Computed values

When RuCuF6 (P-31c) is calculated with GGA-PBEsol, the G_VRH is 20.13 GPa, the VRH Young's modulus is 51.26 GPa, the c11 is 58.85 GPa, the c12 is 17.54 GPa, the c13 is 27.58 GPa and the c33 is 85.81 GPa. We ran r2SCAN+D3(BJ)-ATM on Al₃NbO₇ (Pnma) (remark: doubtful) and found that its harmonic average of the effective mass of holes over crystal directions is 3.778 mₑ. When VMo2 (P21/m) is calculated with SCAN, the density of states within about 0.2 eV of the Fermi energy is 0.606 states/eV per atom. We ran MN15 on CaBi₂O₆ (P-31m) (biaxially strained by +1% in the (10-10) plane) and found that its calculated smallest direct gap is 4.657 eV.